Calculated properties

crystal & symmetry & system & functional & local magnetic moment on Cr [μ_B] \\
\hline
Mo2C & Pbcn & Cr on Mo's site & RPBE on r²SCAN geometries & 1.16 \\